First-principles data

- α-cristobalite SiO<sub>2</sub>(101) with a single-silanol density of 4.9 nm⁻², loss peak (mostly the antisymmetric Si-O stretch of O bonded to two Si) in the infrared difference spectrum (after less before, reacting groups only, field normal to the surface, 20 cm-1 line width) of the step O-SiMe3* + [AlMe2(OiPr)]2 → O-Al2Me3(OiPr)2* + SiMe4 (earlier: SiMe3(NMe2) binds at O-H and loses NMe2 as HNMe2), cell area 1.6 nm²: r²SCAN+rVV10 (remark: not checked against measurements; the product may have lower forms) IR intensity loss per cell (equivalent single line of the same peak height) 350 km/mol
- β-Si<sub>3</sub>N<sub>4</sub>(0001) with NH<sub>2</sub> and NH coverages of 6.0 and 6.0 nm⁻², loss peak (mostly the antisymmetric N-H stretch of weakly hydrogen-bonded NH2 bonded to Hf and Si) in the infrared difference spectrum (after less before, reacting groups only, field normal to the surface, 20 cm-1 line width) of the step N-HfCl2(NH2)* + NH3 → N-HfCl(NH2)2* + HCl (earlier: HfCl4 binds at N-H and loses Cl as HCl, then NH3 replaces the grafted group's Cl with NH2, releasing HCl), cell area 1.5 nm²: r²SCAN+rVV10 (remark: not checked against measurements; the product may have lower forms) IR intensity loss per cell (equivalent single line of the same peak height) 5.0 km/mol
- pristine Mo(110) slab, loss peak (mostly the antisymmetric C-H stretch of CH3 bonded to Si) in the infrared difference spectrum (after less before, reacting groups only, field normal to the surface, 20 cm-1 line width) of the step Cl* + SiMe3* → SiMe3Cl (earlier: SiMe3Cl dissociates at its bond to Cl), cell area 1.1 nm²: r²SCAN+rVV10 (remark: not checked against measurements; the product may have lower forms) IR intensity loss per cell (equivalent single line of the same peak height) 3.5 km/mol
- GaN(10-10), with one NH2 on each top Ga and one H on each top N, loss peak (mostly the scissor of NH2 bonded to Ga) in the infrared difference spectrum (after less before, reacting groups only, field normal to the surface, 20 cm-1 line width) of the step N-H* + SiMe3(NMe2) → N-SiMe3* + HNMe2, 1.0 nm² cell: r²SCAN+rVV10 (remark: not checked against measurements; the product may have lower forms) IR intensity loss per cell (equivalent single line of the same peak height) 17 km/mol